Calculated properties

With a mean-field microkinetic model on rev-vdW-DF2 (worse than guessing on published processes), we obtain for thermal ALD of Mo on Mo(110) from MoO2(acac)2, then AlH3(N(CH3)3) (doses: 10 Pa for 2 s then 100 Pa for 10 s, with 5 s purges, acac: acetylacetonate) (remark: this model missed its lab check; the model has no sink for the precursor's carbon, so any that stays limits growth; saturation is unsure, as dense layers rebuild the surface; the cycles deposit an excess of the co-reactant's metal, with solid Al2O3 favoured; the co-reactant alone keeps depositing its own metal) a net per-cycle Mo growth at 100 °C of 0.00 atoms/nm², a net per-cycle Mo growth at 200 °C of 0.00 atoms/nm², a net per-cycle Mo growth at 300 °C of 0.00 atoms/nm² and a net per-cycle Mo growth at 400 °C of 0.0078 atoms/nm².
With a mean-field microkinetic model on r2SCAN+rVV10//rev-vdW-DF2 (worse than guessing on published processes), we obtain for the Mo(N(CH$_{3}$)$_{2}$)4/purge/SiH$_{3}$CH$_{3}$/purge thermal ALD process for Mo$_{5}$Si$_{3}$ on Mo$_{5}$Si$_{3}$(110) (Si termination) (doses: 10 Pa for 2 s then 100 Pa for 10 s, with 5 s purges) (remark: this model missed its lab check; growth from the precursor alone may be false; the model has no sink for the precursor's carbon, so any that stays limits growth; saturation is unsure, as dense layers rebuild the surface; no growth of Mo5Si3, with solid C favoured; that may be false, as this functional puts deposition too far uphill; the precursor alone deposits more if its residues can form a compound) a net per-cycle Mo growth at 300 °C of 0.00 atoms/nm², a net per-cycle Si growth at 300 °C of 0.00 atoms/nm², a net per-cycle Mo growth at 400 °C of 0.00 atoms/nm² and a net per-cycle Si growth at 400 °C of 0.00 atoms/nm².